{"compound": "fluorinated monoclinic HfO2(-111), with 18.3 F per nm²", "system": "O atom (bonded to C, and to Hf of the surface) of intact adsorbed EtCOOH, coverage 0.76 per nm²", "method": "r2SCAN on r2SCAN+rVV10 geometries", "remark": "the surface is metastable, as it has a lower form; a bond of the surface opens", "Bader atomic charge q(O) in the electronic ground state [e]": -1.26, "final-state partial charge on O from Bader analysis, including the charge of the core hole [e]": -0.73, "Bader electrons gained by the adsorbate upon core-hole creation (overestimates the charge transfer)": 0.16}
{"compound": "baddeleyite (zirconia)", "system": "Sc_Zr–Ge_Zr complex, q = -1", "method": "r²SCAN", "Bader charge on a single O atom at 1.1 Å from the defect centre [e]": -1.31, "Bader charge on a single O atom at 2.1 Å from the defect centre [e]": -1.30, "Bader charge on a single O atom at 2.2 Å from the defect centre [e]": -1.29, "Bader charge on a single O atom at 2.4 Å from the defect centre [e]": -1.30, "Bader charge on a single O atom at 2.8 Å from the defect centre [e]": -1.37, "Bader charge on a single O atom at 2.9 Å from the defect centre [e]": -1.33}